DFT results

NiCoS2 (space group R-3m) was studied in PBEsol+SOC, where its magnetic moment per atom equals 0.17 μ_B/atom.